Simulation summary

r²SCAN+rVV10 gives NMe3 adsorbed on TiN(111), with a full layer of O in the places of the next N (coverage 1.08 per nm², intact) (remark: not checked against measurements; an idealized termination; a bond of the surface opens) an adsorbate binding energy Eb (more negative = stronger binding) of -1.19 eV.
r²SCAN+rVV10 predicts that NH on an a-Al2O3 surface with an OH density of 7.2 nm⁻² (coverage 0.90 per nm², intact) (remark: not checked against measurements; one small patch, and a learned potential made the glass; the surface is metastable, as it has a lower form; at best metastable, as a reacted form is lower in r2SCAN+rVV10; a bond of the surface opens) has an adsorbate binding energy Eb (more negative = stronger binding) of -1.30 eV.